At the rSCAN level, rhombohedral ordered Sn0.25Si0.25Ge0.5 in R3m, #160 (pressure: 1 GPa) shows a calculated band gap of 0.00 eV.
According to PBEsol+SOC, rhombohedral PdNiF6 in R-3, #148 has a largest spin moment on one atom of 1.562 μB and a largest orbital moment on one atom, in size of 0.122 μB.
At the r²SCAN level, monoclinic Hg4MgZnSeTe5 in Cm, #8 shows a density of 6.786 g/cm³, a mean distance to the nearest neighbour of 2.719 Å, a lattice constant a of 15.01 Å, a lattice constant b of 4.529 Å, a lattice constant c of 12.80 Å and a β of the conventional cell of 115.2 °.
At the r²SCAN level, monoclinic AgBSe2 in C2/c, #15 shows a mean distance from Se to its 2 nearest neighbours of 2.068 Å.
At the r²SCAN level, monoclinic Zr6Ga2FeN3 in C2/m, #12 shows a lowest optical phonon at the zone centre (negative if imaginary) of 69.09 cm⁻¹.
At the LDA level, orthorhombic Pt3Rh in Cmmm, #65 shows a volume of 14.4 Å³ per atom.
According to MS1, orthorhombic TiO2 in Pmmn, #59 has a formation energy of -3.15 eV per atom. In experiments on TiO2 (orthorhombic), the formation enthalpy is -912 kJ/mol (293 K).
At the rVV10 level, orthorhombic SbN2F5 in Immm, #71 shows a shear modulus (Hill average) of 8.72 GPa, a Young's modulus (Hill average) of 22.07 GPa and a Poisson's ratio (Hill average) of 0.266.
At the HLE17 level, AlZn2SbSO5 in P1 shows a mean electron effective mass of 0.30 electron masses.
According to HSE06, tetragonal Pt2CoAl3 in P4/mmm, #123 (uniaxial strain ∥ [110]: +0.75%) has a volume of 13.3 Å³ per atom.
At the PBEsol on HSE06 bands+SOC level, rhombohedral ordered Sc0.5In0.5N in R-3m, #166 (pressure: 9 GPa) shows an electron mobility at 300 K (mean over directions) of 135.8 cm²/(V s), an electron mobility at 300 K (in the basal plane) of 135.4 cm²/(V s), an electron mobility at 300 K (along c) of 136.6 cm²/(V s), a hole mobility at 300 K (mean over directions) of 205.9 cm²/(V s), a hole mobility at 300 K (in the basal plane) of 264.4 cm²/(V s) and a hole mobility at 300 K (along c) of 89.05 cm²/(V s).
At the GGA-PBEsol level, Sc2Sn in P63/mmc (on the lattice of Ti2Sn) shows a resistivity times mean free path, ρλ (along c) of 5.029 10⁻¹⁶ Ω m².